When S_Pt (q = 0) (next to 6 S) in HfPt2S3Se3 [P3m1] (36-atom cell) is calculated with rev-vdW-DF2, the computed energy gap between occupied and unoccupied states is 0.127 eV. When Cd_Ga (site 1 of 3) in ordered Ga0.5Al0.5As [P3m1] (1 in 12) is calculated with HSE, the computed energy gap between occupied and unoccupied states is 0.000 eV. When Te_Se in HgZnSSe [P2221] (25% Te) is calculated with GGA-PBEsol, the computed energy gap between occupied and unoccupied states is 0.000 eV. When F_i (q = 0) in ScMoO4F [C2/m] (28-atom cell) is calculated with HSE (remark: doubtful), the computed energy gap between occupied and unoccupied states is 0.129 eV. When TlMo2O2Cl7 [P-1] is calculated with r²SCAN, the computed energy gap between occupied and unoccupied states is 1.289 eV. We ran GGA-PBEsol on Ag_Ga in zincblende GaSb (12.5% Ag) and found that its computed energy gap between occupied and unoccupied states is 0.000 eV. We ran GGA-PBEsol on V_As (q = 0) (site 2 of 5) in In6Ga2P3As5 [P1] (32-atom cell) and found that its computed energy gap between occupied and unoccupied states is 0.000 eV. When Zr2TiS2Se4 [P3m1] is calculated with rev-vdW-DF2, the computed energy gap between occupied and unoccupied states is 0.000 eV.